Relaxed structures from a DFT study of O on Sb's site at the Al core of the 90° Shockley partial in AlSb (F-43m)

They can include metastable forms and reference structures, such as a clean host or a free molecule. Learned potentials proposed many of the starting structures, and made any amorphous part.

The defect in the dipole's cell (Al288OSb287, charge +1), relaxed in r2SCAN:
576
Lattice="21.3824 -21.4636 0.0156 23.9224 21.4636 -0.0279 0 0 17.4789" pbc="T T T"
Sb 22.259 -18.336 0.018
Al 24.757 -17.428 0.019
Sb 17.076 -14.755 0.016
Sb 24.638 -14.753 0.011
Al 19.606 -13.859 0.016
Sb 11.963 -11.192 0.03
Sb 19.569 -11.178 0.013
Al 22.096 -10.284 0.007
Sb 22.131 -7.605 0.006
Al 9.428 -6.658 0.027
Al 17.113 -6.717 0.003
Al 24.654 -6.7 0
Al 32.139 -6.75 0.018
Sb 32.199 -4.072 0.018
Sb 24.78 -4.02 -0.002
Sb 9.359 -3.917 0.03
Al 4.202 -3.11 0.026
Sb 20.125 -0.47 -0.006
Al 1.254 0.459 0.043
Sb 23.008 3.122 -0.01
Sb 38.592 3.081 0.016
Al 18.062 4.022 -0.01
Al 25.549 4.039 -0.008
Al 41.119 4.03 -0.005
Sb 33.323 6.643 0.038
Sb 18.166 6.689 -0.004
Sb 25.683 6.716 -0.002
Al 20.673 7.588 -0.006
Al 28.223 7.607 0.006
Al 35.871 7.561 0.007
Sb 20.719 10.261 0.002
Sb 28.28 10.295 0.004
Al 15.732 11.131 0.024
Al 23.225 11.176 -0.004
Al 30.818 11.19 0.021
Sb 23.2 13.855 -0.006
Sb 30.811 13.892 0.005
Al 18.198 14.673 -0.01
Al 25.711 14.759 -0.005
Sb 25.61 17.437 -0.013
Al 20.564 18.312 -0.016
Sb 3.814 -0.446 0.128
Al 14.832 0.57 0.088
Al 33.297 3.939 0.09
Sb 15.705 13.788 0.072
Al 34.722 -3.28 0.214
Sb 35.256 -0.67 0.738
Al 12.208 0.701 0.741
Sb 37.905 -0.668 1.935
Sb 11.858 3.136 1.984
Sb 31.337 -0.502 2.125
Sb 16.315 -0.414 2.133
Al 26.446 0.464 2.104
Al 14.327 4.09 2.123
Al 9.463 7.68 2.14
Sb 18.497 -18.327 2.199
Al 21.011 -17.423 2.204
Sb 20.878 -14.751 2.199
Sb 28.366 -14.702 2.172
Al 15.76 -13.906 2.204
Al 23.39 -13.856 2.196
Sb 15.757 -11.204 2.201
Sb 23.348 -11.181 2.19
Sb 30.826 -11.141 2.174
Al 10.693 -10.262 2.219
Al 18.298 -10.294 2.202
Al 25.854 -10.272 2.19
Al 33.353 -10.35 2.18
Sb 33.344 -7.704 2.184
Sb 18.341 -7.604 2.208
Sb 25.883 -7.6 2.185
Sb 10.713 -7.546 2.221
Al 13.29 -6.723 2.171
Al 20.884 -6.709 2.193
Al 28.395 -6.716 2.179
Sb 5.554 -3.966 2.207
Sb 13.406 -4.019 2.187
Sb 21.011 -4.028 2.199
Sb 28.493 -4.04 2.176
Al 38.271 -3.311 2.191
Al 31.005 -3.178 2.198
Al 16.004 -3.075 2.154
Al 23.552 -3.116 2.18
Sb 23.878 -0.447 2.163
Al 18.878 0.437 2.155
Al 5.247 0.483 2.214
Al 42.811 0.472 2.161
Sb 4.623 3.117 2.179
Sb 19.253 3.099 2.173
Sb 26.817 3.127 2.166
Al 37.185 3.884 2.199
Al 21.771 4.016 2.173
Al 29.4 3.994 2.178
Al 7.066 4.105 2.15
Sb 37.136 6.603 2.185
Sb 14.422 6.742 2.165
Sb 21.91 6.692 2.177
Sb 29.495 6.683 2.184
Al 16.936 7.578 2.18
Al 24.427 7.611 2.18
Al 32.053 7.551 2.232
Sb 16.967 10.239 2.201
Sb 24.487 10.292 2.182
Sb 32.088 10.26 2.206
Al 19.465 11.144 2.186
Al 27.011 11.2 2.185
Sb 19.437 13.815 2.187
Sb 27.005 13.887 2.18
Al 21.929 14.733 2.179
Al 29.533 14.807 2.193
Sb 21.818 17.408 2.169
Al 24.308 18.325 2.168
Sb 23.952 20.997 2.182
Al 35.84 -6.858 2.299
Al 8.083 -2.987 2.272
Sb 7.945 -0.293 2.313
Sb 34.533 3.032 2.325
Sb 35.803 -4.207 2.428
Al 33.787 0.452 2.657
Sb 12.54 -0.376 3.663
Al 38.921 0.449 4.24
Al 10.706 4.09 4.242
Al 12.108 -2.949 4.302
Sb 27.572 -0.454 4.326
Sb 41.511 -0.467 4.284
Sb 3.875 -0.444 4.34
Al 15.05 0.414 4.32
Al 1.32 0.461 4.34
Al 30.083 0.459 4.253
Sb 15.499 3.087 4.293
Al 18.008 3.99 4.344
Al 41.116 4.021 4.35
Sb 10.716 6.753 4.279
Sb 25.597 17.428 4.35
Al 20.563 18.327 4.347
Sb 22.272 -18.341 4.382
Al 24.77 -17.437 4.387
Sb 17.073 -14.765 4.385
Sb 24.636 -14.766 4.378
Al 19.604 -13.868 4.383
Al 27.128 -13.856 4.375
Sb 11.961 -11.202 4.398
Sb 19.572 -11.188 4.381
Sb 27.078 -11.191 4.371
Al 14.497 -10.276 4.388
Al 22.097 -10.291 4.376
Al 29.578 -10.308 4.364
Sb 29.576 -7.658 4.367
Sb 14.532 -7.573 4.392
Sb 22.134 -7.613 4.372
Al 32.099 -6.891 4.37
Al 17.081 -6.665 4.385
Al 24.653 -6.703 4.368
Al 9.448 -6.566 4.408
Sb 32.094 -4.256 4.36
Sb 39.497 -4.11 4.403
Sb 17.167 -3.971 4.4
Sb 24.774 -4.028 4.362
Sb 9.477 -3.837 4.418
Al 4.185 -3.121 4.38
Al 19.751 -3.11 4.376
Al 27.296 -3.126 4.358
Sb 20.029 -0.44 4.399
Al 22.62 0.453 4.359
Sb 23.004 3.115 4.355
Sb 30.653 3.091 4.39
Sb 38.569 3.107 4.364
Sb 8.214 3.249 4.367
Al 25.549 4.026 4.35
Sb 33.317 6.631 4.445
Sb 18.149 6.666 4.362
Sb 25.686 6.708 4.358
Al 35.87 7.549 4.379
Al 13.209 7.624 4.351
Al 20.657 7.572 4.36
Al 28.225 7.606 4.363
Sb 20.711 10.246 4.364
Sb 13.209 10.275 4.363
Sb 28.286 10.297 4.365
Al 15.728 11.096 4.394
Al 23.216 11.167 4.366
Al 30.823 11.21 4.38
Sb 15.719 13.747 4.441
Sb 23.193 13.845 4.362
Sb 30.839 13.917 4.371
Al 18.193 14.683 4.382
Al 25.703 14.751 4.361
Al 33.283 3.925 4.511
Al 34.516 -3.305 4.605
Al 8.823 0.669 4.737
Sb 34.006 -0.685 5.145
Al 11.19 0.635 5.762
Sb 31.343 -0.671 6.306
Sb 11.904 3.153 6.404
Sb 30.835 -11.188 6.534
Sb 21.016 -4.027 6.545
Sb 13.293 -3.885 6.544
Al 30.959 -3.303 6.533
Al 23.556 -3.116 6.544
Sb 37.912 -0.517 6.475
Sb 23.873 -0.448 6.533
Al 26.411 0.481 6.523
Al 42.818 0.454 6.465
Sb 19.222 3.096 6.536
Sb 26.794 3.14 6.544
Al 14.387 4.037 6.498
Al 21.754 4.003 6.535
Al 29.362 4.026 6.547
Sb 14.432 6.702 6.521
Sb 21.9 6.682 6.544
Al 9.484 7.614 6.485
Al 24.42 7.591 6.543
Sb 24.474 10.27 6.548
Sb 26.971 13.848 6.546
Al 21.935 14.744 6.545
Sb 21.828 17.424 6.533
Al 24.322 18.338 6.535
Sb 24.014 21.018 6.506
Sb 18.478 -18.344 6.562
Al 21 -17.443 6.569
Sb 20.871 -14.767 6.569
Sb 28.363 -14.716 6.573
Al 15.803 -13.858 6.574
Al 23.385 -13.873 6.567
Sb 15.778 -11.17 6.57
Sb 23.338 -11.196 6.562
Al 10.693 -10.252 6.581
Al 18.313 -10.276 6.561
Al 25.844 -10.292 6.555
Al 33.344 -10.337 6.564
Sb 33.34 -7.685 6.577
Sb 18.351 -7.593 6.555
Sb 25.865 -7.622 6.555
Sb 10.707 -7.539 6.583
Al 35.847 -6.856 6.634
Al 28.376 -6.753 6.554
Al 20.89 -6.703 6.553
Al 13.247 -6.598 6.557
Sb 28.443 -4.09 6.552
Sb 5.473 -4.04 6.565
Al 38.234 -3.2 6.565
Al 7.98 -3.079 6.582
Al 15.895 -3.03 6.593
Al 4.904 0.443 6.62
Al 18.711 0.448 6.584
Sb 4.601 3.118 6.567
Al 37.282 4.007 6.585
Al 7.061 4.09 6.582
Sb 29.481 6.707 6.557
Sb 37.194 6.692 6.562
Al 16.937 7.573 6.552
Al 32.034 7.586 6.599
Sb 16.969 10.235 6.577
Sb 32.081 10.284 6.572
Al 19.471 11.13 6.551
Al 26.996 11.168 6.551
Sb 19.452 13.796 6.551
Al 29.492 14.749 6.55
Sb 35.817 -4.202 6.715
Sb 7.383 -0.464 6.681
Sb 16.061 -0.351 6.708
Sb 34.74 3.081 6.701
Al 35.479 0.496 7.023
Sb 11.188 -0.414 8.32
Al 11.799 -3.016 8.646
Sb 27.735 -0.446 8.644
Al 39.176 0.438 8.603
Al 30.336 0.457 8.605
Al 10.74 4.095 8.606
Al 27.128 -13.821 8.747
Sb 19.569 -11.179 8.749
Sb 27.096 -11.156 8.741
Al 14.494 -10.257 8.747
Al 22.095 -10.284 8.745
Al 29.609 -10.287 8.719
Sb 14.531 -7.554 8.725
Sb 22.13 -7.603 8.741
Sb 29.628 -7.618 8.734
Al 17.09 -6.688 8.736
Al 24.651 -6.696 8.737
Sb 39.494 -4.133 8.723
Sb 17.208 -4.011 8.722
Sb 24.777 -4.016 8.731
Al 19.774 -3.123 8.729
Al 27.303 -3.108 8.727
Sb 20.088 -0.458 8.698
Sb 41.69 -0.472 8.688
Al 22.632 0.458 8.701
Sb 8.304 3.107 8.723
Sb 22.996 3.12 8.723
Sb 30.684 3.113 8.705
Sb 15.594 3.236 8.726
Al 25.539 4.033 8.728
Al 41.123 4.024 8.736
Al 18.091 4.062 8.732
Sb 10.714 6.75 8.667
Sb 18.187 6.72 8.738
Sb 25.674 6.708 8.734
Al 13.218 7.599 8.705
Al 20.689 7.605 8.733
Al 28.213 7.594 8.744
Al 35.87 7.568 8.746
Sb 13.217 10.25 8.718
Sb 20.725 10.273 8.741
Sb 28.263 10.276 8.742
Al 23.228 11.18 8.734
Sb 23.197 13.857 8.733
Sb 30.777 13.855 8.743
Al 18.196 14.668 8.728
Al 25.707 14.756 8.734
Sb 25.598 17.432 8.727
Al 20.568 18.309 8.723
Sb 22.257 -18.346 8.761
Al 24.753 -17.439 8.764
Sb 17.079 -14.761 8.759
Sb 24.642 -14.762 8.753
Al 19.607 -13.861 8.754
Sb 11.959 -11.183 8.769
Al 32.14 -6.756 8.754
Al 9.373 -6.672 8.768
Sb 32.201 -4.077 8.756
Sb 9.29 -3.991 8.775
Al 4.188 -3.123 8.765
Al 1.264 0.449 8.783
Al 8.689 0.421 8.821
Sb 38.595 3.078 8.755
Al 33.296 3.941 8.828
Sb 33.322 6.646 8.776
Al 15.723 11.116 8.761
Al 30.796 11.169 8.759
Sb 15.702 13.776 8.809
Sb 3.82 -0.455 8.867
Al 34.724 -3.283 8.952
Al 15.016 0.653 9.088
Sb 35.259 -0.672 9.478
Al 12.676 0.667 10.287
Sb 37.909 -0.671 10.672
Sb 13.314 -3.855 10.799
Al 26.445 0.468 10.833
Sb 11.924 3.203 10.794
Sb 18.499 -18.332 10.941
Al 21.011 -17.427 10.945
Sb 20.879 -14.754 10.937
Sb 28.373 -14.733 10.913
Al 15.758 -13.9 10.938
Al 23.391 -13.859 10.933
Sb 15.754 -11.194 10.929
Sb 23.348 -11.183 10.926
Sb 30.833 -11.18 10.9
Al 33.351 -10.358 10.913
Al 18.296 -10.289 10.933
Al 25.853 -10.269 10.921
Sb 33.343 -7.711 10.921
Sb 18.337 -7.599 10.929
Sb 25.883 -7.597 10.918
Sb 10.715 -7.527 10.945
Al 20.88 -6.706 10.924
Al 28.395 -6.714 10.909
Al 13.257 -6.574 10.878
Sb 21.009 -4.024 10.919
Sb 28.492 -4.038 10.909
Al 38.272 -3.314 10.93
Al 31.005 -3.177 10.933
Al 15.966 -3.076 10.898
Al 23.551 -3.111 10.911
Sb 31.333 -0.5 10.859
Sb 23.878 -0.443 10.88
Al 19.005 0.439 10.947
Al 42.823 0.468 10.905
Sb 4.619 3.107 10.93
Sb 19.273 3.111 10.916
Sb 26.816 3.13 10.902
Al 37.185 3.885 10.936
Al 21.784 4.023 10.917
Al 29.4 3.997 10.916
Al 7.076 4.067 10.882
Al 14.375 4.158 10.885
Sb 37.135 6.605 10.922
Sb 21.917 6.697 10.918
Sb 29.496 6.685 10.922
Sb 14.45 6.797 10.915
Al 9.479 7.63 10.852
Al 16.963 7.607 10.924
Al 24.431 7.611 10.921
Sb 16.979 10.262 10.943
Sb 24.484 10.29 10.922
Sb 32.092 10.266 10.943
Al 19.476 11.157 10.926
Al 27.005 11.191 10.925
Sb 19.442 13.826 10.928
Sb 26.99 13.874 10.922
Al 21.934 14.738 10.921
Al 29.515 14.785 10.929
Sb 21.822 17.412 10.912
Al 24.312 18.326 10.913
Sb 23.97 20.999 10.935
Al 10.696 -10.243 10.956
Al 35.839 -6.863 11.036
Sb 5.514 -3.994 10.955
Al 8.036 -3.031 10.991
Sb 16.507 -0.46 10.986
Al 5.171 0.461 11.023
Al 32.055 7.557 10.971
Sb 34.532 3.033 11.063
Sb 35.804 -4.211 11.166
Sb 7.796 -0.353 11.22
Al 33.785 0.453 11.392
Al 12.126 -2.942 13.025
Sb 41.51 -0.466 13.023
Sb 12.602 -0.305 12.969
Al 38.92 0.45 12.976
Al 30.081 0.459 12.989
Sb 15.527 3.097 13.045
Al 10.729 4.127 12.998
Sb 10.72 6.782 13.034
Sb 22.271 -18.34 13.129
Al 24.768 -17.436 13.128
Sb 17.073 -14.765 13.117
Sb 24.635 -14.764 13.118
Al 19.604 -13.866 13.118
Al 27.126 -13.85 13.098
Sb 11.962 -11.197 13.131
Sb 19.571 -11.187 13.112
Sb 27.077 -11.186 13.101
Al 14.492 -10.253 13.106
Al 22.096 -10.289 13.109
Al 29.579 -10.309 13.08
Sb 29.575 -7.658 13.095
Sb 22.133 -7.611 13.104
Sb 14.525 -7.54 13.07
Al 32.099 -6.89 13.105
Al 17.09 -6.68 13.118
Al 24.652 -6.7 13.102
Al 9.458 -6.565 13.133
Sb 32.093 -4.255 13.096
Sb 39.498 -4.107 13.145
Sb 17.191 -3.996 13.109
Sb 24.774 -4.024 13.094
Sb 9.493 -3.836 13.134
Al 4.182 -3.127 13.133
Al 19.774 -3.117 13.107
Al 27.296 -3.124 13.092
Sb 27.569 -0.451 13.059
Al 15.193 0.407 13.125
Al 1.309 0.461 13.119
Al 22.696 0.454 13.113
Sb 23.022 3.122 13.099
Sb 30.653 3.092 13.128
Sb 38.568 3.108 13.102
Sb 8.249 3.243 13.112
Al 18.031 4 13.091
Al 25.562 4.033 13.093
Al 41.114 4.021 13.086
Sb 18.162 6.675 13.106
Sb 25.693 6.714 13.101
Al 20.669 7.578 13.102
Al 28.232 7.611 13.104
Al 35.871 7.552 13.116
Al 13.214 7.651 13.093
Sb 13.21 10.297 13.106
Sb 20.717 10.252 13.105
Sb 28.291 10.302 13.106
Al 15.733 11.107 13.136
Al 23.22 11.17 13.108
Al 30.828 11.214 13.117
Sb 23.194 13.847 13.106
Sb 30.845 13.921 13.108
Al 18.196 14.688 13.123
Al 25.704 14.75 13.105
Sb 25.594 17.426 13.101
Al 20.563 18.329 13.089
Sb 3.858 -0.452 13.161
Sb 20.141 -0.456 13.167
Al 33.283 3.927 13.249
Sb 33.318 6.634 13.183
Sb 15.721 13.755 13.182
Al 34.515 -3.305 13.342
Al 8.858 0.682 13.585
Sb 34.002 -0.684 13.88
Sb 31.34 -0.671 15.043
Al 11.037 0.793 15.068
Sb 13.386 -3.931 15.222
Sb 37.908 -0.514 15.211
Al 42.801 0.458 15.21
Sb 11.91 3.295 15.218
Al 14.423 4.074 15.241
Al 9.469 7.668 15.212
Sb 18.474 -18.339 15.302
Al 20.995 -17.437 15.309
Sb 20.867 -14.761 15.307
Sb 28.358 -14.684 15.302
Al 15.802 -13.858 15.303
Al 23.382 -13.866 15.303
Sb 15.778 -11.169 15.287
Sb 23.336 -11.191 15.299
Sb 30.828 -11.145 15.267
Al 10.701 -10.26 15.32
Al 18.317 -10.285 15.298
Al 25.843 -10.286 15.287
Al 33.345 -10.319 15.306
Sb 33.339 -7.671 15.317
Sb 18.359 -7.605 15.29
Sb 25.863 -7.618 15.29
Sb 10.723 -7.54 15.311
Al 28.376 -6.753 15.286
Al 13.284 -6.666 15.286
Al 20.898 -6.711 15.292
Sb 28.441 -4.089 15.287
Sb 5.508 -4.023 15.313
Sb 21.029 -4.035 15.282
Al 30.957 -3.303 15.271
Al 38.232 -3.196 15.305
Al 8.024 -3.063 15.286
Al 15.999 -3.06 15.325
Al 23.568 -3.119 15.285
Sb 23.909 -0.453 15.297
Al 18.836 0.447 15.337
Al 26.437 0.481 15.274
Sb 4.618 3.13 15.307
Sb 19.247 3.103 15.28
Sb 26.803 3.143 15.288
Al 21.774 4.012 15.28
Al 29.368 4.029 15.289
Al 37.28 4.007 15.323
Al 7.067 4.129 15.295
Sb 14.44 6.733 15.261
Sb 21.909 6.689 15.287
Sb 29.486 6.711 15.298
Sb 37.194 6.691 15.299
Al 16.946 7.587 15.29
Al 24.429 7.599 15.286
Al 32.039 7.588 15.34
Sb 16.974 10.246 15.319
Sb 24.483 10.279 15.29
Sb 32.087 10.289 15.311
Al 19.476 11.135 15.292
Al 27.006 11.178 15.291
Sb 19.454 13.8 15.293
Sb 26.987 13.86 15.289
Al 21.936 14.745 15.287
Al 29.512 14.763 15.287
Sb 21.826 17.424 15.277
Al 24.318 18.339 15.282
Sb 23.988 21.016 15.262
Al 35.848 -6.848 15.375
Sb 16.229 -0.392 15.433
Al 4.959 0.461 15.408
Sb 34.738 3.081 15.439
Sb 35.815 -4.196 15.454
Sb 7.47 -0.452 15.544
Al 35.475 0.496 15.76
O 10.808 0.416 16.998
Al 39.165 0.441 17.343
Al 30.342 0.454 17.349
Sb 27.745 -0.451 17.396
Sb 41.674 -0.47 17.43
Sb 30.686 3.111 17.447
Sb 8.315 3.216 17.448
Al 10.723 4.277 17.375
Sb 10.703 6.893 17.416
Al 13.233 7.634 17.447
Al 27.12 -13.803 17.482
Sb 27.091 -11.142 17.478
Al 14.507 -10.297 17.482
Al 29.602 -10.27 17.462
Sb 14.559 -7.603 17.461
Sb 29.624 -7.604 17.474
Sb 39.491 -4.129 17.463
Sb 17.245 -4.04 17.476
Al 12.015 -3.634 17.459
Al 19.805 -3.134 17.474
Al 27.306 -3.113 17.469
Al 22.66 0.457 17.46
Al 9.022 0.615 17.453
Sb 15.557 3.164 17.451
Sb 13.227 10.279 17.46
